Computed values

| crystal | space group | method | electronic density of states N(EF) with SO coupling [per eV per atom] |
|---|---|---|---|
| Pd₅AlSn | P4/mmm, tetragonal | r²SCAN | 0.28 |